First-principles data

We ran r2SCAN on Co3Cu2La (P6/mmm) and found that its formation enthalpy is 0.0 eV per atom.

We ran r2SCAN on YZrCu2Ga2 (P-6m2) and found that its average imaginary part of the interband relative permittivity (800–2500 nm) is 32.

When MnO6SnTi (P4_2nm) is calculated with r²SCAN+U, the formation enthalpy is -2.3 eV per atom.

When MgSc2VO6 (P1) is calculated with HSE06, the computed direct band gap is 3.06 eV.

We ran r2SCAN on CrFeNb (Amm2) and found that its Drude plasma energy ħΩ_p is 2.20 eV, its root-mean-square Fermi velocity is 1.80 ×10⁵ m/s, its ρλ is 20.1 ×10⁻¹⁶ Ω m², its plasma frequency along the direction where it is lowest is 1.92 eV, its highest plasma frequency ωp in any direction is 2.39 eV and its ρ0λ along the best axis is 17.9 ×10⁻¹⁶ Ω m².

When Ag2Li2S4Ti (I-42m) is calculated with r2SCAN, the computed band-gap energy is 1.8 eV.

When GaHfZn (C2/m) is calculated with r2SCAN, the g(EF) is 0.32 per eV per atom.

When Rb2Ge3Br8 (C2/m) is calculated with r²SCAN+rVV10, the minimum Ge–Br interatomic distance is 2.69 angstrom and the minimum Rb–Br interatomic distance is 3.36 angstrom.

When AuGd2LaMg3Pd2 (Amm2) is calculated with r2SCAN, the N_5d(EF) of La in states/(eV·La atom) is 1.15, the N_4f(EF) of La in states/(eV·La atom) is 0.14, the N_5d(EF) of Gd in states/(eV·Gd atom) is 1.14, the N_4f(EF) of Gd in states/(eV·Gd atom) is 0.057, the N_4d(EF) of Pd in states/(eV·Pd atom) is 0.11 and the N_5d(EF) of Au in states/(eV·Au atom) is 0.059.

We ran r2SCAN on Cu2MnInS4 (I-42m) and found that its elastic tensor component C11 is 87.9 GPa, its elastic tensor component C12 is 66.2 GPa, its elastic tensor component C13 is 63.3 GPa, its elastic tensor component C33 is 85.9 GPa, its elastic tensor component C44 is 28.6 GPa and its elastic tensor component C66 is 34.5 GPa.

We ran r²SCAN + spin-orbit coupling on SrHg2CdF8 (I-4m2) and found that its spin splitting of the valence band is 1 meV and its conduction-band spin splitting Δc is 0.00 meV.

We ran r2SCAN on InPdY (P-62m) and found that its atomic volume is 22 A^3/atom.

We ran r²SCAN+rVV10 on BrNiSe2 (C2/m) and found that its real permittivity ε′ at 633 nm is 0.62 and its imaginary part of the dielectric function at 633 nm is 16.

When Nb3Rh3Pd2 (Pmmm) is calculated with r2SCAN, the N_4d(EF) of Nb in states/(eV·Nb atom) is 0.90, the N_4d(EF) of Rh in states/(eV·Rh atom) is 0.68 and the N_4d(EF) of Pd in states/(eV·Pd atom) is 0.39.

When F8K2NpTl (I-4m2) is calculated with r²SCAN shifted to the HSE06 gap, the n(0) is 1.72, the electronic dielectric constant is 2.95, the real part of the complex refractive index at 589 nm is 1.79, the long-wavelength birefringence is 0.067, the birefringence at a wavelength of 589 nm is 0.403 and the optical absorption edge at 1 μm⁻¹ (direct transitions only) is 1.93 eV.

When F2Mn2O (C2/c) is calculated with r²SCAN+U, the number of 3d electrons per manganese atom in filled states is 5.2, the VBM-referenced center of mass of the occupied Mn 3d partial DOS is -2.51 eV, the number of 2p electrons per oxygen atom in filled states is 5.3, the VBM-referenced center of mass of the occupied O 2p partial DOS is -3.15 eV, the number of 2p electrons per fluorine atom in filled states is 5.7 and the VBM-referenced center of mass of the occupied F 2p partial DOS is -5.62 eV.